First-principles data

| Formula | Space group | Functional | Formation energy from the elements [eV atom⁻¹] |
|---|---|---|---|
| Mn2CrSbO6 | R3 | r2SCAN+rVV10 | -2.02 |
| Li<sub>2</sub>MnBN<sub>4</sub> | I-4 | GGA-PBE | -0.35 |